DFT results

According to r2SCAN meta-GGA, Ti2TaVC4 (space group R-3m) (no spin) has an atomic volume of 10.1 Å^3/atom. At the r2SCAN+rVV10 level, the (0001) surface of LiVO3 (space group R-3) shows a VBM depth below vacuum of 6.52 eV.